{"compound": "reaction Al(C2H5)2(EtCp)* → Al(C2H5)2* + (EtCp)* on Al/Ru-terminated RuAl(110)", "method": "RPBE//rev-vdW-DF2", "energy of the transition state relative to the gas-phase reactant [eV]": -0.54}
{"compound": "NH3 on the Al-terminated (110) surface of D0₂₃ ZrAl3", "method": "r²SCAN+rVV10//rev-vdW-DF2", "remark": "the same calculation in rev-vdW-DF2 missed its lab check", "adsorption energy (negative if bound) [eV]": -1.03}
{"compound": "tetragonal Al1 Ti1", "space_group": "P4/mmm", "system": "He at a vacancy trap on the Ti sublattice, He with 4 Ti and 8 Al neighbors", "method": "PBEsol on rescaled r²SCAN geometries", "remark": "not checked against measurements; run without spin, though r2SCAN would give the crystal moments", "binding energy of interstitial He to the vacancy (positive if they attract, without zero-point energy) [eV]": 2.26, "binding energy of interstitial He to the vacancy (positive if they attract, with zero-point energy from r2SCAN) [eV]": 2.30}
{"compound": "clean (100) surface of TiN", "system": "intact adsorbed C2H2, surface coverage 0.86 nm⁻²", "method": "r²SCAN on r²SCAN+rVV10 geometries", "work function with the adsorbate [eV]": 3.37}
{"compound": "hydroxylated α-cristobalite SiO2(101) (single silanols, 4.9 OH/nm²)", "system": "reaction O-GaEt2* + NH2 → O-GaEt(CH2CH2)* + NH3 (hydrogen abstraction by a radical; following O-H* + GaEt3 → O-GaEt2* + C2H6; the grafted Ga is bonded to one O and one OH of the surface), 1.63 nm² surface cell", "method": "HSE06-D3(BJ)//r²SCAN+rVV10", "lowest unoccupied level of the slab (after the step, with any gaseous product gone, relative to vacuum) [eV]": -1.62}
{"compound": "Co diffusion along the Σ5(310)[001] STGB in fcc Rh", "method": "r²SCAN", "remark": "this method missed its lab check; may depend on the cell's width", "migration barrier of the Co interstitial or interstitialcy (along [001]) [eV]": 1.47, "migration barrier of the Co interstitial or interstitialcy (along [1-30]) [eV]": 1.06}
{"compound": "reaction Al(hfac)Cl2* → AlCl2* + hfac* on Al/Cu-terminated η2-CuAl(001) (axes b < c < a)", "system": "hfac: hexafluoroacetylacetonate", "method": "RPBE//rev-vdW-DF2", "remark": "this method puts whole depositions too far uphill", "reaction energy (each species adsorbed separately) [eV]": 0.53}
{"compound": "trigonal Al3 Ni2", "space_group": "P-3m1", "system": "vacancy-mediated migration of molybdenum, at a Ni lattice site with a paired Ni vacancy, rich limits bounded by the pure elements or by spontaneously forming vacancies, no competing compounds included", "method": "PBEsol on r²SCAN geometries", "remark": "the same calculation in r2SCAN missed its lab check; an upper bound; diffusion in real samples may be far faster", "activation energy of diffusion with equilibrium vacancies (Ni-rich) [eV]": 3.61, "activation energy of diffusion with equilibrium vacancies (Al-rich) [eV]": 2.05}
{"compound": "substitutional indium (In_Al) near the interface in an amorphous Al2O3-on-InGaZnO4 stack, both layers amorphous", "system": "4.5 Å from interface 2 in a-Al2O3, coordinated by 5 O", "method": "HSE06", "remark": "one site in one model; shallow levels aren't counted", "stable charge across the gap of amorphous InGaZnO4 [e]": 0.00}
{"compound": "sinoite (Si2N2O)", "system": "aluminum–phosphorus complex (AlSi–PSi), -1 charge state, S = 1/2, symmetry close to C1", "method": "HSE06", "remark": "this charge is never the stable one", "net spin on all the Al atoms [electrons]": 0.00, "net spin on all the N atoms [electrons]": 0.30, "net spin on all the O atoms [electrons]": 0.21, "net spin on all the P atoms [electrons]": 0.44, "net spin on all the Si atoms [electrons]": 0.05}
{"compound": "orthorhombic Co2 Si1", "space_group": "Pnma", "system": "randomly distributed Co vacancies, 9% of Co sites or 6.2 defects per 100 total sites, initial magnetic moments parallel", "method": "LDA on PBEsol geometries", "remark": "any ferromagnetism of this host is weak, and may not be real", "density of states at the Fermi level [states/(eV atom)]": 0.99}
{"compound": "atomic P on the FM Ni(100) surface", "system": "P areal density 1.8 nm⁻², minimum-energy site", "method": "BEEF-vdW on rescaled rev-vdW-DF2 geometries", "remark": "the same calculation in rev-vdW-DF2 missed its lab check on pure metals", "adsorption energy (P taken from gaseous PH3 minus 3/2 H2, negative if exothermic) [eV]": -2.20}
{"compound": "amorphous Al2O3 with 7.2 F per nm²", "system": "C atom (bonded to 3 H and Pt; one of 3 alike) of intact adsorbed Pt(MeCp)Me3, coverage 0.90 per nm²", "method": "r²SCAN ΔSCF on r²SCAN+rVV10 geometries", "remark": "its lab check passed, but had no case like this; one small patch, and a learned potential made the glass; the surface is metastable, as it has a lower form", "core-level C 1s binding energy (from the vacuum level of the adsorbate-free surface, calibrated to one measured line) [eV]": 290.03}
{"compound": "monoclinic Ga1 In1 O4 Zn1", "space_group": "P2/m", "system": "gallium-site tungsten (WGa), Ga and Zn ordered in rows, charge +1, spin 1, about Cs symmetry, nucleus: In with 6 O at 2.15 to 2.26 Å, 3.7 Å from the atom with the most spin", "method": "PBEsol on HSE06 geometries", "remark": "the isotropic part lacks core polarization", "isotropic ¹¹⁵In hyperfine coupling a [MHz]": 70.3, "axial ¹¹⁵In hyperfine coupling b (A∥ = a + 2b) [MHz]": 1.26}
{"compound": "baddeleyite-type HfO2", "system": "barium–tin complex (BaHf–SnHf), charge -1, spin 1/2, about C1 symmetry, nucleus: Hf with 8 O at 2.05 to 2.85 Å, 2.14 Å from the atom with the most spin", "method": "DD-PBE0 on HSE06 geometries", "remark": "the isotropic part lacks core polarization", "isotropic ¹⁷⁷Hf hyperfine coupling a [MHz]": -10.1, "axial ¹⁷⁷Hf hyperfine coupling b (A∥ = a + 2b) [MHz]": -0.51}
{"compound": "dissociation step *CCHCH2CHCCHCHCO → *CHCHCCHCH2CHC + *CO on the (111) facet of Pt", "method": "rev-vdW-DF2", "remark": "this method missed its lab check", "activation barrier from the adsorbed reactant [eV]": 0.80}
{"compound": "clean Ru(0001)", "system": "band of the scissor of CH2 bonded to C and three Ru (one mode per cell) at the reacting site before the step Et* → CH2=CH2* + H* (earlier: Et is adsorbed alone), 1.0 nm² supercell", "method": "rev-vdW-DF2", "remark": "not checked against measurements", "infrared intensity (per cell, field normal to the surface) [km/mol]": 0.0}
{"compound": "O monovacancy near the interface of ZnO(11-20) capped with amorphous Al2O3", "system": "molecular O2 reference state, Fermi level at Ev of ZnO, site bonded to 4 Al lying 3.1 Å into amorphous Al2O3 from interface 1", "method": "HSE06", "remark": "one site in one model; a lower structure may be missing; not checked against measurements", "formation energy (charge +2) [eV]": -1.94}
{"compound": "gas-phase dissociation Nb(O)Et3⁺ (rearranged) → Nb(O)Et2 + C2H5⁺", "method": "ωB97M-V//ωB97X-D3(BJ)", "remark": "not checked against measurements", "dissociation energy at 0 K [eV]": 2.74}
{"compound": "tetragonal Mo1 Si2", "space_group": "I4/mmm", "system": "brittle cleavage along a (001) sheet of O solutes occupying Si lattice sites, C11b structure with 2.44 O atoms per nm² (equivalently 1 per 4 2D primitive cells), neutral cell, separation between planes 1.33 Å apart, both cleavage faces terminated by Si", "method": "PBEsol on rescaled r²SCAN geometries", "remark": "not checked against measurements", "change in the relaxed work of separation per O atom (its segregation energy from the crystal to the new surface, negative if it embrittles) [eV]": -4.60, "relative change in the relaxed work of separation (from the pure crystal's) [%]": -34.3, "relaxed work of separation (both faces together) [J/m²]": 3.47}
{"compound": "polar-oriented GaN with SiO2 overlayers", "system": "O atom (bonded to 1 Si at 1.58 Å and 1 Ga at 1.85 Å with an angle of 115°; 2.6 Å from the defect's centre; 1.4 Å into the amorphous SiO2 from the interface at the N face (000-1) of GaN) at an O vacancy (charge 0; 1.7 Å into the amorphous SiO2 from the interface at the N face (000-1) of GaN) in a stack", "method": "r²SCAN ΔSCF on HSE06 geometries", "remark": "atoms' shifts narrowly missed their lab check; one small model of the interface", "core-level O 1s binding-energy shift (relative to the mean line inside the amorphous SiO2 without the defect) [eV]": -1.66}
{"compound": "polar orthorhombic (Pca21) HfO2 with N on 3.12% of the anion sites and F on 3.12% of the anion sites", "system": "Hf32O60N2F2 cell at zero stress, coherent polarization reversal along the Pbcm pathway, O ions moving across the cation planes", "method": "r²SCAN+rVV10", "mean travel of the anions relative to the cations [Å]": 0.703, "effective charge of an anion over its travel [e]": -1.98}
{"compound": "calcium and molybdenum co-doped tetragonal-phase HfO2 (P42/nmc), at 3.12% and 3.12% of cation sites, respectively", "system": "σ = 0, single SQS configuration, Hf30CaMoO64", "method": "GGA-PBEsol", "remark": "not checked against measurements", "calculated band gap (counting any defect levels) [eV]": 2.39}
{"compound": "clean W(110)", "system": "surface W atom (bonded to 10 W, and to 2 C of the adsorbate; 0.2 Å above the adsorbate-free surface's top heavy atom) beside intact adsorbed HfCp(NMe2)3, surface coverage 0.88 nm⁻²", "method": "r²SCAN on r²SCAN+rVV10 geometries", "remark": "partly dissociated, with a bond stretched by over 18%", "Bader charge of W (ground state) [e]": 0.23, "Bader charge of W (with the core hole, counting its charge) [e]": -0.33}